{"formula": "TlCoRhO₄", "sg": "No. 11", "xc": "r2SCAN", "remark": "the magnetic order is undecided", "largest atomic moment [μB]": 0.36, "magnetisation [T]": 0.00, "size of the spin polarisation at Fermi level [%]": 0.00, "lead of parallel spins over the best other order [meV per magnetic atom]": -2}
{"formula": "LiHg₁₀Zn₆RuO₁₈", "sg": "No. 1", "xc": "r2SCAN", "remark": "the magnetic order is undecided", "largest atomic moment [μB]": 1.46, "magnetisation [T]": 0.06, "lead of parallel spins over the best other order [meV per magnetic atom]": -1}